First-principles data

Formula & Space group & Theory & Theoretical band gap [eV] \\
\hline
PuCrGa$_2$O$_8$ & Cmmm & DFT-HSE06 & 1.67 \\
Na2HgThS4 & P2/m & DFT-HSE06 & 1.98 \\
C$_{16}$H$_{14}$Cu$_2$I$_2$N$_4$S$_2$ & P2$_1$/c & DFT-HSE06 & 2.52 \\
UMgSr$_2$S$_5$ & Cmc2$_1$ & DFT-HSE06 & 2.34 \\
FrNaIn2Bi2 & P-3m1 & DFT-HSE06 & 0.00 \\
AuAsTe2 & P4/mmm & DFT-HSE06 & 0.00 \\
C$_4$H$_6$NO$_5$Rh & P2$_1$/c & DFT-HSE06 & 2.40 \\
Sc$_6$SiSe$_3$S$_2$ & C2/m & DFT-r2SCAN & 0.00 \\